DFT results

Compound & Symmetry & Theory & Result \\
\hline
Zr$_3$CP & Cmcm & r²SCAN & average QTAIM atomic volume of Zr 15.1 Å3; average QTAIM atomic volume of C 14.8 Å3; average QTAIM atomic volume of P 23.2 Å3 \\
FrMgGaF6 & Imma & r²SCAN & formation energy from the elements -3.31 eV atom⁻¹ \\
La$_3$Pd$_2$CuAl$_3$ intermetallic & P$\bar{6}$2m & r²SCAN & ħω_p (intraband, unscreened) 3.22 eV; minimum Drude plasma frequency over polarization directions 2.69 eV; lowest plasmon energy 12.74 eV; negative of the ratio of the real to the imaginary part of the permittivity at 633 nm 0.18; solar absorptance of an opaque sample 41 %; T$_{lum}$ (film thickness 10 nm) 23 % \\
C$_{20}$H$_{15}$OPS$_2$ & P$\bar{1}$ & r²SCAN + spin-orbit coupling & energy separation of the spin-split valence bands 0.00 meV; spin-splitting parameter α of the valence band 0.00 eV Å; magnitude of the conduction-band spin splitting 0.00 meV; spin-splitting coefficient α$_{CB}$ 0.00 eV Å \\
Y$_6$Ge$_2$BiSe$_3$ & C2/m & r²SCAN+rVV10 & imaginary dielectric function ε$_2$ (interband only) at 0.5 eV 0.92; imaginary dielectric function ε$_2$ (interband only) at 0.75 eV 0.80; imaginary dielectric function ε$_2$ (interband only) at 1 eV 3.3; imaginary dielectric function ε$_2$ (interband only) at 1.25 eV 7.6; imaginary dielectric function ε$_2$ (interband only) at 1.5 eV 9.9; imaginary dielectric function ε$_2$ (interband only) at 2 eV 9.6 \\
La$_3$Y$_2$Rh$_2$ intermetallic & C2/m & r²SCAN & ħω_p (intraband, unscreened) 2.86 eV; minimum Drude plasma frequency over polarization directions 2.32 eV; lowest plasmon energy 11.21 eV; negative of the ratio of the real to the imaginary part of the permittivity at 633 nm 0.17; solar absorptance of an opaque sample 41 %; T$_{lum}$ (film thickness 10 nm) 29 % \\
TiTa$_2$Se$_4$S$_2$ & P3m1 & r²SCAN+rVV10 & absolute local spin moment on Ta including SOC 0.32 Bohr magnetons; net spin moment with SOC 1.24 μB per formula unit \\
C$_{12}$H$_{10}$N$_2$O$_7$S$_2$Zn$_2$ & P$\bar{1}$ & r²SCAN+rVV10 & 2p orbital population per C atom (occupied states) 2.7; normalized first moment of the occupied C 2p projected density of states about the VBM -5.25 eV; 2p orbital population per O atom (occupied states) 5.0; normalized first moment of the occupied O 2p projected density of states about the VBM -3.71 eV; 3p orbital population per S atom (occupied states) 2.1; normalized first moment of the occupied S 3p projected density of states about the VBM -5.17 eV \\